Computed values

At the r2SCAN level, an O atom (bonded to 3 In; 3.18 Å from the defect) at interstitial H (charge +1; as a hydroxyl; nearest metals In at 2.8 Å, In at 2.8 Å, Ga at 2.8 Å, In at 2.9 Å and Ga at 2.9 Å) in reduced-density amorphous InGaZnO₄ (ρ = 4.75 g cm⁻³) (remark: not checked against measurements; a learned potential made the glass; without the cell's charged background, about 0.2 eV higher per unit of positive charge; with the core hole its sign may differ) shows an initial-state contribution to the O 1s binding energy shift from the average over O atoms in the defect-free film of 0.02 eV and an initial-state O 1s core-level binding energy shift relative to the same atom in the defect-free structure of 0.15 eV.

According to r2SCAN-D4//ωB97X-D3(BJ), the reaction MoH₂Cl₃(g) + e⁻ → MoHCl₃(g) + H⁻(g) (remark: not checked against measurements) has a 0 K thermochemical threshold energy of 1.21 eV.

According to r2SCAN, a Si dangling bond (backed by three O) near the interface of SiO2 on Si(110) (4.3 Å into the amorphous SiO2 from interface 2, total charge 0, reaction: Si• + H2 → Si-H + H) (remark: one path at one site in one model; the products have a lower arrangement; the same calculation in HSE06 missed its lab check) has an EFS relative to neutral DB + H₂(g) of 0.48 eV.

According to HSE06 on r2SCAN geometries, an O atom (bonded to 2 In and 2 Zn; 2.97 Å from the defect) at interstitial H (charge -1; as H on metal; nearest metals In at 1.9 Å, In at 1.9 Å, In at 2.8 Å, Zn at 3.0 Å and Zn at 3.2 Å) in amorphous In-Ga-Zn oxide (In:Ga:Zn = 5:1:6) (remark: such values missed their lab check; a learned potential made the glass; usually not the lowest form at this charge) has a nuclear quadrupole coupling constant C_Q of ¹⁷O of 4.27 MHz.

According to HSE06, an As_Si-Cᵢ pair in elemental silicon-I (ground-state structure at each charge state q) has a (+/0) thermodynamic transition level above the valence band edge of 0.68 eV, a d(ET − EV)/dp, +1/0 level of -9 meV/GPa and a shift per unit pressure of the (+1/0) trap depth measured from the conduction band edge, EC − ET of -9 meV/GPa.

At the ωB97M-V//ωB97X-D3(BJ) level, the gas-phase dissociative electron attachment e⁻ + EtCOMe → CH3CO + C2H5⁻ (parent molecule: 2-butanone) (remark: not checked against measurements) shows a 0 K thermochemical threshold energy of 3.77 eV.

At the r2SCAN+rVV10//rev-vdW-DF2 level, the reaction MoHF₅* + H* → MoF₅* + H₂* on the Mo(110) surface (remark: this method puts whole depositions too far uphill) shows an energy of reaction with all species adsorbed separately of 0.27 eV.

At the r2SCAN on r2SCAN+rVV10 geometries level, a surface Ru atom (bonded to 9 Ru, and to O of the adsorbate; 0.1 Å above the adsorbate-free surface's top heavy atom; one of 3 alike) beside the adsorbed product of the step RuO4 → RuO3* + O* on adsorbate-free Ru(0001) (adsorbate coverage of 0.99 per nm²) (remark: the product may have lower forms) shows a Bader effective charge of ruthenium in the ground state of 0.23 e, a final-state Bader charge of Ru, including the core-hole charge of -0.07 e and an initial-state Ru 3d5/2 CLS range over like atoms (max − min) of 0.05 eV.

At the ωB97X-D3(BJ) level, gaseous CoCl(NH2)⁻ (triplet, anion of: amidochlorocobalt) shows a Co Hirshfeld charge of -0.12 e, a Cl Hirshfeld charge of -0.48 e, a q_Hirshfeld(NH2 ligand) of -0.40 e, a net Hirshfeld spin population at the Co site of 1.93, a net Hirshfeld spin population at the Cl site of 0.03 and a Hirshfeld Nα − Nβ for the amido ligand of 0.04.

At the scalar-relativistic r2SCAN level, an isolated neutral Al–Kr atom pair (lowest state found, φ defined by V(r) = (Z_1Z_2e²/4πε_0r)φ(r)) (remark: not checked against measurements) shows a screening function at an interatomic distance of 0.2 Å of 0.264, a screening function at an interatomic distance of 0.25 Å of 0.206, a screening function at an interatomic distance of 0.3 Å of 0.161, a screening function at an interatomic distance of 0.35 Å of 0.128, a screening function at an interatomic distance of 0.4 Å of 0.104 and a screening function at an interatomic distance of 0.45 Å of 0.0865.

At the rev-vdW-DF2 level, CHNH₂* → NH₂* + CH* on Rh(111) shows a carbon-nitrogen distance in the activated complex (bond being broken) of 2.11 Å, an absolute value of the transition-state imaginary frequency, frozen slab of 483 cm⁻¹, a net QTAIM charge on the adsorbate in the transition state of -0.34 e and a zero-point energy correction to the forward activation energy of -0.12 eV.

According to r2SCAN+SOC + Boltzmann transport with a constant mean free path, BaPd5 (P6/mmm) (r2SCAN structure) (remark: the same calculation in r2SCAN missed its lab check; a component's sign depends on the scattering that is assumed) has an ordinary Hall coefficient for B ∥ a and ωcτ ≪ 1 at 295 K (RH < 0 for electrons) of 0.642 ×10⁻¹⁰ m³/C, a low-field ordinary RH (295 K, H ∥ c) of 4.14 ×10⁻¹⁰ m³/C and a direction-averaged ordinary low-field Hall coefficient RH at 295 K (negative for electrons) of 1.81 ×10⁻¹⁰ m³/C.

According to transition-state theory on HSE06-D3(BJ)//r2SCAN+rVV10, tricarbonyl(2,3-dimethylbutadiene)ruthenium adsorbed on SiOCH model surface of methylated a-SiO₂ (2.8 Si-CH₃/nm², 1.4 OH/nm²) (1.45 nm² supercell) (remark: not checked against measurements; one patch of a glass that a learned potential made; the slab may have a lower form) has a log10 k_des (k_des in s⁻¹) for desorption of the intact molecule at 150 °C of 10.8 and a log10 k_des (k_des in s⁻¹) for desorption of the intact molecule at 250 °C of 12.3.

According to RPA@PBEsol//r2SCAN+rVV10, β-Si₃N₄(0001) with 6.0 F and 6.0 NH per nm² and adsorbed HF (adsorbed as the whole molecule, 0.67 per square nanometre) (remark: not checked against measurements) has an adsorption energy (negative if bound) of -0.23 eV.

At the r2SCAN-D4/SMD//B3LYP-D4 level, the formation of SnBr(OH)₂(CH₃) and Sn(OH)₃(CH₃) from HBr and Sn(OH)₂(CH₃)(OSn(OH)₂(CH₃)) in an aqueous medium (1 M undissociated species in pure water, implicit solvent only) (remark: checked against only a few measurements) shows a ΔrG(25 °C) of -83.2 kJ mol⁻¹.

At the LAK ΔSCF on r2SCAN geometries level, an O atom (neighbours Ga at 1.88 Å (which has 4 O), Ga at 1.88 Å (4 O), Ga at 1.97 Å (4 O); 2.52 Å from the defect) at an O vacancy holding one H (charge +1; as H on metal; the missing O was bonded to 3 Ga; nearest metals Ga at 1.7 Å, Ga at 1.9 Å, Ga at 2.5 Å, Ga at 3.1 Å and Ga at 3.5 Å) in a-Ga₂O₃ (remark: not checked against measurements; a learned potential made the glass; without the cell's charged background, about 0.2 eV higher per unit of positive charge) shows an O 1s core-level binding energy shift relative to the O average in the defect-free film of 0.23 eV.

At the r2SCAN with half a core hole level, an O atom (of a hydroxyl; neighbours Zn at 2.01 Å (which has 4 O), Zn at 2.12 Å (4 O), In at 2.14 Å (5 O); H at 1.011 Å; 1.01 Å from the defect) at interstitial H (charge +1; as a hydroxyl; nearest metals Zn at 2.3 Å, Zn at 2.4 Å, Zn at 2.4 Å, In at 2.5 Å and Zn at 2.6 Å) in non-crystalline In–Ga–Zn oxide with [In]:[Ga]:[Zn] = 1:1:4 (broadening of 1 eV, energy axis shifted so the ZnO peak matches experiment) (remark: not checked against measurements; a learned potential made the glass; includes a lasting rearrangement of the glass) shows an absolute height of the 1st of 2 peaks in the oxygen K-edge absorption spectrum of 1.37 Mb and a σ_abs at O K-edge peak 2 of 2 of 0.66 Mb.

At the HSE06 on r2SCAN geometries level, a Zn atom (neighbours O at 1.97, 1.98, 2.01 and 2.04 Å; H at 1.82 Å; nearest metal Zn at 2.82 Å; 1.82 Å from the defect) at interstitial H (charge 0; as H on metal; nearest metals Zn at 1.8 Å, Zn at 1.8 Å, Zn at 2.7 Å, Zn at 2.9 Å and Zn at 2.9 Å) in amorphous Ga-Zn oxide (Ga:Zn = 1:5) (remark: a learned potential made the glass; this form is never the stable one in HSE06) shows a s-channel spin population in the atom's projector augmented-wave sphere of -0.011 electrons, a spin-up minus spin-down p occupancy of the atom's PAW sphere of -0.001 electrons and a d-projected spin population within the atomic PAW sphere of 0.065 electrons.

According to r2SCAN+rVV10, Ruddlesden-Popper Sr₂TiO₄ with Sr-site Pb substitution (x = 4/4 per formula unit) (lowest arrangement found, stress-free, space group P21/m, the ideal Ruddlesden-Popper cell's axes a ≤ b) (remark: not checked against measurements) has an a of 3.892 Å, a lattice parameter b of 4.001 Å, a unit cell parameter c of 12.550 Å, a cell volume divided by the number of formula units of 97.33 Å3, a mean metal–anion–metal bridging angle between octahedra of 173.1 degrees and a largest deviation of α, β or γ from 90° of 5.1 degrees.

According to PBEsol (partly with r2SCAN force constants) + T-matrix and Boltzmann transport, Sn_C in 4H-carborundum (4H, hex. C site, net charge +2, excl. free-carrier scattering, orientation avg.) (remark: the same calculation in r2SCAN missed its lab check on dopants that give free carriers; the defect's scattering is probably a little low; rough, as it's largely extrapolated to long waves; rough, as its electronic state depends on the k-points; the force constants are rough; sensitive to a small gap between the defect's levels) has a phonon heat conductivity for 1 × 10²¹ defects per cubic centimeter at room temperature of 29.5 W m⁻¹ K⁻¹.

According to PBEsol on HSE06 geometries, a Va_Ge-Va_O pair in argutite (germanium oxide) (charge -1, spin 1/2, about Cs symmetry, nucleus: Ge with 6 O at 1.75 to 1.99 Å, 4.3 Å from the atom with the most spin) (remark: the isotropic part lacks core polarization) has an isotropic component of the germanium-73 hyperfine tensor of 2.20 MHz and a uniaxial part (A∥ − A_iso)/2 of the Ge-73 hyperfine tensor of 0.00 MHz.

At the PBE0-D3(BJ)//ωB97X-D3(BJ) level, the gas-phase dissociative electron attachment e⁻ + In(CH2Ph)Cl2 → InCl2⁻ + CH2Ph (remark: not checked against measurements) shows a 0 K thermochemical threshold energy of -1.17 eV.

According to HSE06+rVV10 on r2SCAN+rVV10 geometries, single Hf adatom on a free-standing pristine hexagonal SiO₂ bilayer (adatom binding site, substrate supercell of 84 atoms) has a highest occupied level relative to vacuum on the atom side of -5.67 eV and an E_LUMO − E_vac (atom side) of -4.21 eV.

According to DD-r2SCAN, Sb_Al in alpha-aluminium oxide (total magnetic moment 0 μB for q = 0 and 1 μB for q = -1) (remark: such values missed their lab check) has a photon energy of vertical emission on electron capture at charge 0, if radiative of 0.07 eV, a vertical optical transition energy for electron ionization at q = -1 of 4.20 eV, a classical (Franck-Condon) emission energy for radiative hole capture at charge -1 of 5.95 eV and a vertical hole photoionization energy of the defect in charge state 0 of 10.08 eV.

At the rev-vdW-DF2//r2SCAN+rVV10 level, AlMe2Cl adsorbed on fluorinated monoclinic ZrO2(-111), with 18.0 F per nm² (adsorbed as the whole molecule, 0.75 per square nanometre) (remark: not checked against measurements; the surface is metastable, as it has a lower form; at best metastable, as a reacted form is lower in r2SCAN+rVV10; a bond of the surface opens) shows an adsorption energy referenced to half a gas-phase [AlMe2Cl]2 molecule of -0.55 eV.

At the PBEsol (partly with r2SCAN force constants) + T-matrix and Boltzmann transport level, Ag_In in bixbyite indium sesquioxide (indium site of C2 point symmetry, uncharged, [defect] = 1 × 10²⁶ m⁻³) (remark: the same calculation in r2SCAN missed its lab check; the change in the bonds probably reaches beyond the atoms calculated) shows a lattice thermal conductivity at room temperature with a boundary scattering length of 20 nm of 3.47 W m⁻¹ K⁻¹, a lattice thermal conductivity at room temperature with a boundary scattering length of 100 nm of 5.78 W m⁻¹ K⁻¹ and a lattice thermal conductivity at room temperature with a boundary scattering length of 1000 nm of 9.71 W m⁻¹ K⁻¹.

At the ωB97M(2)//PBE0-D3(BJ) level, the gas-phase reaction WHBr4 → WBr3 + HBr (remark: not checked against measurements; the products need a change of spin) shows an enthalpy of activation at 298 K (one step) of 192.6 kJ mol⁻¹.

At the BEEF-vdW on rev-vdW-DF2 geometries level, an ordered monolayer of the phosphonic acid C12H27O3P (R-PO(OH)2 → RPO3H* + ½ H2, R = dodecyl) on bare Co(0001) (remark: this kind of calculation missed its lab check) shows a surface density that minimises the energy per adsorbed molecule (3.17, 3.81 and 4.76 compared) of 3.17 molecules/nm².

According to LDA + Kubo-Greenwood on PBEsol geometries, randomly distributed N interstitials in wolfram (W) (Im-3m) (defect-to-lattice-site ratio 6.0:100, frozen ions, orientationally averaged) (remark: not checked against measurements; spin-orbit coupling, which is left out, would probably raise it) has a ρ0 of 39.9 μΩ·cm and a ratio of residual resistivity ρ0 to defect content of 6.6 μΩ cm per % of sites.

According to r2SCAN+rVV10, polar orthorhombic (space group No. 29) HfO₂ co-substituted with Y (3.12% of cation sites) and Gd (3.12% of cation sites) plus compensating O-site vacancies (1.56% of O sites) (0 GPa, Hf₃₀YGdO₆₃ quasirandom supercell, single configuration) (remark: not checked against measurements) has an orientationally averaged ε∞ of 4.68.

At the HSE06 level, N_O in monoclinic hafnium dioxide (charge +2, spin 1/2, on the O site with 3 Hf at a mean 2.08 Å, about C1 symmetry, nucleus: Hf with 6 O at 2.03 to 2.28 Å and 1 N at 2.14 Å, 2.14 Å from the atom with the most spin) (remark: the isotropic part lacks core polarization) shows a principal component of A(¹⁷⁷Hf) with the smallest absolute value of -8.24 MHz, a ¹⁷⁷Hf A-tensor eigenvalue of intermediate magnitude of -10.4 MHz and a ¹⁷⁷Hf principal hyperfine coupling constant (largest in magnitude) of -11.5 MHz.

At the r2SCAN level, an In atom (neighbours O at 2.11, 2.16, 2.16, 2.17, 2.28 and 2.39 Å; nearest metal Ga at 3.06 Å; 2.95 Å from the defect) at interstitial H (charge 0; as H on metal; nearest metals Zn at 1.7 Å, Ga at 1.9 Å, In at 2.9 Å, Ga at 3.1 Å and In at 3.1 Å) in amorphous In-Ga-Zn oxide (In:Ga:Zn = 2:2:1) (remark: a learned potential made the glass; the structure isn't a minimum in HSE06; this form is never the stable one in HSE06) shows a s-channel spin population in the atom's projector augmented-wave sphere of -0.001 electrons, a spin-up minus spin-down p occupancy of the atom's PAW sphere of -0.001 electrons and a d-projected spin population within the atomic PAW sphere of 0.000 electrons.